DFT results

TaNbTiN3 (space group Amm2) by HSEsol -> density of states within about 0.2 eV of the Fermi level 0.359 states/eV per atom
In1 N2 Ti7 (space group Fm3̄m) by WC -> density of states within about 0.2 eV of the Fermi level 1.071 states/eV per atom